First-principles data

| Formula | Space group | Case | Theory | Remark | Highest phonon wavenumber at q = 0 (without LO–TO splitting) [cm⁻¹] |
|---|---|---|---|---|---|
| Y-V-Ir-Al compound YVIr2Al | I-4m2 | - | DFT (PBEsol) | without LO-TO splitting | 352 |
| magnesium aluminum germanide (MgAl2Ge2) | P-3m1 | - | DFT (r2SCAN) | without LO-TO splitting | 325 |
| linzhiite (FeSi2) | - | under biaxial strain of -2.4% in the (001) plane | DFT (r2SCAN) | without LO-TO splitting | 560 |
| yttrium zinc silicide (YZnSi) | I41md | - | SevenNet-l3i5 (machine-learned potential) | without LO-TO splitting | 345 |